{"compound": "baddeleyite-type hafnia", "system": "Sc at the Hf position next to Ta at the Hf position (ScHf–TaHf), charge -1, spin 1/2, about C1 symmetry, nucleus: O with 3 Hf at 2.13 to 2.25 Å and 1 Ta at 2.18 Å, 2.18 Å from the atom with the most spin", "method": "HSE", "remark": "the sign means little, as η is near 1", "quadrupole coupling eQVzz/h of ¹⁷O [MHz]": 1.08, "field-gradient asymmetry η": 0.99}